Simulation summary

With HSE06+D3(BJ), we obtain for MgPt3Se8 (space group R-3m) a density of states within about 0.4 eV of the Fermi level of 0.276 states/eV per atom, an elastic constant C11 of 124.2 GPa, an elastic constant C12 of 55.71 GPa, an elastic constant C13 of 31.04 GPa, an elastic constant C33 of 107.8 GPa and an elastic constant C44 of -6.24 GPa.
Calculations on NbWRu6Si4 (space group I4/mmm, no. 139) (at 6 GPa) with LDA yield a density of states within about 0.4 eV of the Fermi level of 0.489 states/eV per atom.
With r²SCAN, we obtain for CaCo2Ge2 (space group Fmmm, no. 69) a density of states within about 0.4 eV of the Fermi level of 0.467 states/eV per atom and a highest zone-centre vibration of the computed cell of 305.0 cm⁻¹.
Calculations on Rb2AuBr3Cl (space group Amm2) with GGA-PBEsol yield a density of states within about 0.4 eV of the Fermi level of 0.314 states/eV per atom.
Calculations on TiWCoPt (space group Pmmm) with HSE06 yield a density of states within about 0.4 eV of the Fermi level of 0.622 states/eV per atom.
Calculations on VWMo2S6Se2 (space group P1, no. 1) with GFN1-xTB (tight binding) (remark: doubtful: it relaxed to a cell whose proportions differ from the given one's by over 8%) yield a density of states within about 0.4 eV of the Fermi level of 0.645 states/eV per atom and a highest zone-centre vibration of the computed cell of 390.0 cm⁻¹.
With r²SCAN, we obtain for Zr2MoWGe4Si4 (space group C222) a density of states within about 0.4 eV of the Fermi level of 0.218 states/eV per atom.
Calculations on Ni3PdZn8 (space group Pm-3m) with GGA-PBEsol (remark: doubtful) yield a density of states within about 0.4 eV of the Fermi level of 0.394 states/eV per atom.